Computed values

compound & case & theory & remark & homogeneous-switching coercive field from the path's steepest slope, forward [MV/cm] & intrinsic coercive field for backward switching, from the steepest slope of the energy path [MV/cm] \\
\hline
Sc-doped wurtzite AlN with Sc on 12.5% of cation sites & zero stress, single Al$_{42}$Sc$_{6}$N$_{48}$ SQS, homogeneous polarization switching via the nonpolar h-BN-like phase & PBEsol & the same calculation in r2SCAN+rVV10 missed its lab check; real films switch at far lower fields & 19.6 & 19.6 \\
Pca2₁ HfO$_{2}$ with 6.25% La on cation sites, compensated by vacancies on 1.56% of O sites & zero pressure, single Hf$_{30}$La$_{2}$O$_{63}$ SQS realization, uniform (no nucleation or domain walls) switching through the tetragonal phase & LDA & the same calculation in r2SCAN+rVV10 missed its lab check; the tetragonal structure is distorted; real films switch at far lower fields & 20.5 & 12.7 \\
polar orthorhombic (Pca21) ZrO$_{2}$ with Gd on 6.25% of the cation sites and F on 3.12% of the anion sites & zero pressure, single Zr$_{30}$Gd$_{2}$O$_{62}$F$_{2}$ SQS realization, uniform (no nucleation or domain walls) switching via Pbcm with through-plane O displacement past the cations & r2SCAN+rVV10 & this method missed its lab check; real films switch at far lower fields & 14.2 & 13.7 \\
B-doped wurtzite GaN with B on 16.7% of cation sites & (0001) film with ε$_{xx}$ = ε$_{yy}$ = +2% in the film plane, one Ga$_{40}$B$_{8}$N$_{48}$ SQS supercell, all dipoles reversed together via the layered hexagonal structure & r2SCAN+rVV10 & this method missed its lab check; real films switch at far lower fields & 36.4 & 35.8 \\
wurtzite AlN with substitutional Zn on 12.5% of cations, charge-compensated by N vacancies on 4.17% of the N sublattice & zero stress, single Al$_{42}$Zn$_{6}$N$_{46}$ SQS, homogeneous polarization switching via the nonpolar h-BN-like phase & PBEsol & the same calculation in r2SCAN+rVV10 missed its lab check; real films switch at far lower fields & 26.4 & 24.8 \\
Pca2₁ ZrO$_{2}$ with 3.12% Ca on cation sites, compensated by vacancies on 1.56% of O sites & ε = -2% (biaxial), (111) film, Zr$_{31}$CaO$_{63}$ SQS supercell, uniform P reversal, oxygen moving across the cation planes via a Pbcm structure & LDA & the same calculation in r2SCAN+rVV10 missed its lab check; real films switch at far lower fields & 14.4 & 16.9 \\
polar orthorhombic (space group No. 29) ZrO$_{2}$ with Ge on 3.12% of cation sites and uncompensated V_O on 1.56% of the O sublattice & zero pressure, single Zr$_{31}$GeO$_{63}$ SQS realization, uniform (no nucleation or domain walls) switching through the tetragonal phase & r²SCAN & the same calculation in r2SCAN+rVV10 missed its lab check; real films switch at far lower fields & 11.1 & 4.9 \\
Pca2₁ ZrO$_{2}$ with 3.12% Cd on cation sites, compensated by vacancies on 1.56% of O sites & zero pressure, single Zr$_{31}$CdO$_{63}$ SQS realization, uniform (no nucleation or domain walls) switching through the tetragonal phase & LDA & the same calculation in r2SCAN+rVV10 missed its lab check; real films switch at far lower fields & 8.1 & 7.0 \\
polar orthorhombic (Pca21) ZrO2 with Ga on 3.12% of the cation sites, Sc on 3.12% of the cation sites and compensating vacancies on 1.56% of the O sites & stress-free, one quasi-random Zr30GaScO63 cell, uniform polarization reversal through the tetragonal structure & r²SCAN & the same calculation in r2SCAN+rVV10 missed its lab check; real films switch at far lower fields & 6.8 & 3.9 \\
polar orthorhombic (Pca21) HfO$_{2}$ with Gd on 3.12% of the cation sites and F on 1.56% of the anion sites & zero pressure, single Hf$_{31}$GdO$_{63}$F SQS realization, uniform (no nucleation or domain walls) switching through the tetragonal phase & r2SCAN+rVV10 & this method missed its lab check; real films switch at far lower fields & 18.6 & 18.6 \\
Y-doped wurtzite Al$_{0.75}$Sc$_{0.25}$N with Y on 16.7% of cation sites & zero stress, single Al$_{28}$Sc$_{12}$Y$_{8}$N$_{48}$ SQS, homogeneous polarization switching via the nonpolar h-BN-like phase & r2SCAN+rVV10 & this method missed its lab check; real films switch at far lower fields & 14.4 & 15.8 \\
Pca2₁ Hf$_{0.5}$Zr$_{0.5}$O$_{2}$ with Gd on 6.25% and Ta on 6.25% of the cation sites & zero pressure, single Hf$_{14}$Zr$_{14}$Gd$_{2}$Ta$_{2}$O$_{64}$ SQS realization, uniform (no nucleation or domain walls) switching via Pbcm with through-plane O displacement past the cations & PBEsol & the same calculation in r2SCAN+rVV10 missed its lab check; real films switch at far lower fields & 16.7 & 16.6 \\
polar orthorhombic ZrO$_{2}$ doped with 6.25% Ge (cation-site basis), dopant-ordered by filling adjacent cation planes perpendicular to the Pca2_1 c axis in turn & Pbcm-mediated uniform switching, O displaced through the metal planes, Zr$_{30}$Ge$_{2}$O$_{64}$ supercell, no external stress & r²SCAN & the same calculation in r2SCAN+rVV10 missed its lab check; real films switch at far lower fields & 17.3 & 17.4 \\
Pca2₁ ZrO$_{2}$ with 6.25% Lu on cation sites, compensated by vacancies on 1.56% of O sites & zero pressure, single Zr$_{30}$Lu$_{2}$O$_{63}$ SQS realization, uniform (no nucleation or domain walls) switching via Pbcm with through-plane O displacement past the cations & LDA & the same calculation in r2SCAN+rVV10 missed its lab check; real films switch at far lower fields & 16.2 & 14.9 \\
polar orthorhombic (Pca21) ZrO2 with Mg on 3.12% of the cation sites and compensating vacancies on 1.56% of the O sites & (111) film at -2% biaxial strain, one quasi-random Zr31MgO63 cell, uniform polarization reversal with the polar and spacer layers swapping roles & r2SCAN+rVV10 & this method missed its lab check; real films switch at far lower fields & 7.8 & 5.1 \\
polar orthorhombic (Pca21) HfO2 with Al on 6.25% of the cation sites, compensating vacancies on 1.56% of the O sites and uncompensated vacancies on 1.56% of the O sites & stress-free, one quasi-random Hf30Al2O62 cell, uniform polarization reversal with the polar and spacer layers swapping roles & LDA & the same calculation in r2SCAN+rVV10 missed its lab check; real films switch at far lower fields & 13.2 & 8.4 \\
Pca2₁ Hf$_{0.5}$Zr$_{0.5}$O$_{2}$ & uniform switching with polar-spacer interchange, (111) film, ε$_{biax}$ = 0%, one quasirandom Hf$_{16}$Zr$_{16}$O$_{64}$ cell & r²SCAN & the same calculation in r2SCAN+rVV10 missed its lab check; another path to the same state is lower; real films switch at far lower fields & 13.3 & 13.0 \\
Pca2₁ Hf$_{0.5}$Zr$_{0.5}$O$_{2}$ with 6.25% Sc on cation sites, compensated by vacancies on 1.56% of O sites & ε = -2% (biaxial), (001) film, Hf$_{15}$Zr$_{15}$Sc$_{2}$O$_{63}$ SQS supercell, uniform P reversal, oxygen moving across the cation planes via a Pbcm structure & r²SCAN & the same calculation in r2SCAN+rVV10 missed its lab check; real films switch at far lower fields & 18.9 & 19.6 \\
Pca2₁ HfO$_{2}$ with 6.25% Mg on cation sites, compensated by vacancies on 3.12% of O sites & zero pressure, single Hf$_{30}$Mg$_{2}$O$_{62}$ SQS realization, uniform (no nucleation or domain walls) switching through the tetragonal phase & LDA & the same calculation in r2SCAN+rVV10 missed its lab check; the tetragonal structure is distorted; real films switch at far lower fields & 13.4 & 11.8 \\
charge-compensated Nb-doped polar orthorhombic Hf$_{0.5}$Zr$_{0.5}$O$_{2}$ (Pca2_1) with Nb on 12.5% and vacancies on 3.12% of the cation sites & zero pressure, single Zr$_{14}$Hf$_{13}$Nb$_{4}$O$_{64}$ SQS realization, uniform (no nucleation or domain walls) switching through the tetragonal phase & r²SCAN & the same calculation in r2SCAN+rVV10 missed its lab check; the tetragonal structure is no minimum here, so the path may pass by others; real films switch at far lower fields & 9.6 & 7.5 \\
polar Pca2₁ phase of ZrO$_{2}$ with 3.12 cat.% Ti & zero pressure, single Zr$_{31}$TiO$_{64}$ SQS realization, uniform (no nucleation or domain walls) switching via Pbcm with through-plane O displacement past the cations & PBEsol & the same calculation in r2SCAN+rVV10 missed its lab check; real films switch at far lower fields & 13.7 & 13.7 \\
Pca2₁ Hf$_{0.5}$Zr$_{0.5}$O$_{2}$ with 6.25% Gd on cation sites, compensated by vacancies on 1.56% of O sites & uniform switching with polar-spacer interchange, (111) film, ε$_{biax}$ = +1%, one quasirandom Hf$_{15}$Zr$_{15}$Gd$_{2}$O$_{63}$ cell & PBEsol & the same calculation in r2SCAN+rVV10 missed its lab check; real films switch at far lower fields & 9.5 & 6.1 \\
La-doped wurtzite GaN with La on 8.33% of cation sites & (0001) film with ε$_{xx}$ = ε$_{yy}$ = 0% in the film plane, one Ga$_{44}$La$_{4}$N$_{48}$ SQS supercell, all dipoles reversed together via the layered hexagonal structure & r²SCAN & the same calculation in r2SCAN+rVV10 missed its lab check; real films switch at far lower fields & 41.5 & 40.1 \\
polar orthorhombic (Pca21) Hf0.5Zr0.5O2 with Ce on 6.25% of the cation sites & (001) film at -2% biaxial strain, one quasi-random Hf15Zr15Ce2O64 cell, uniform polarization reversal through the tetragonal structure & PBEsol & the same calculation in r2SCAN+rVV10 missed its lab check; real films switch at far lower fields & 11.7 & 11.1 \\
Pca2₁ ZrO$_{2}$ with 6.25% Cd on cation sites, compensated by vacancies on 3.12% of O sites & zero pressure, single Zr$_{30}$Cd$_{2}$O$_{62}$ SQS realization, uniform (no nucleation or domain walls) switching through the tetragonal phase & r²SCAN & the same calculation in r2SCAN+rVV10 missed its lab check; real films switch at far lower fields & 7.9 & 3.2 \\
Pca2₁ ZrO$_{2}$ with 6.25% Yb on cation sites, compensated by vacancies on 1.56% of O sites & no applied stress, Zr$_{30}$Yb$_{2}$O$_{63}$ quasirandom supercell (one configuration), homogeneous reversal via polar-spacer layer interchange & PBEsol & the same calculation in r2SCAN+rVV10 missed its lab check; real films switch at far lower fields & 7.5 & 6.4 \\
Ga-doped wurtzite Al$_{0.83}$Sc$_{0.17}$N with Ga on 50% of cation sites & zero stress, single Ga$_{24}$Al$_{16}$Sc$_{8}$N$_{48}$ SQS, homogeneous polarization switching via the nonpolar h-BN-like phase & LDA & the same calculation in r2SCAN+rVV10 missed its lab check; real films switch at far lower fields & 27.5 & 27.6 \\
wurtzite AlN with Hf on 6.25% of the cation sites and compensating vacancies on 2.08% of the cation sites & stress-free, one quasi-random Al44Hf3N48 cell, uniform polarization reversal through the layered hexagonal structure & LDA & the same calculation in r2SCAN+rVV10 missed its lab check; real films switch at far lower fields & 20.2 & 20.1 \\
polar orthorhombic (Pca21) HfO2 & stress-free, uniform polarization reversal with the polar and spacer layers swapping roles & r2SCAN+rVV10 & this method missed its lab check; another path to the same state is lower; real films switch at far lower fields & 17.2 & 17.3 \\
polar orthorhombic (Pca21) HfO2 with N on 3.12% of the anion sites and compensating vacancies on 1.56% of the O sites & stress-free, Hf32O61N2 cell, uniform polarization reversal with oxygen crossing the cation planes, through Pbcm & r²SCAN & the same calculation in r2SCAN+rVV10 missed its lab check; real films switch at far lower fields & 20.8 & 19.9 \\
polar orthorhombic (Pca21) HfO2 with Y on 12.5% of the cation sites and F on 6.25% of the anion sites & stress-free, one quasi-random Hf28Y4O60F4 cell, uniform polarization reversal through the tetragonal structure & r²SCAN & the same calculation in r2SCAN+rVV10 missed its lab check; real films switch at far lower fields & 17.8 & 14.5 \\
wurtzite Al0.67Sc0.33N with Y on 8.33% of the cation sites & (0001) film at +3% biaxial strain, one quasi-random Al28Sc16Y4N48 cell, uniform polarization reversal through the layered hexagonal structure & r²SCAN & the same calculation in r2SCAN+rVV10 missed its lab check; real films switch at far lower fields & 11.0 & 11.2 \\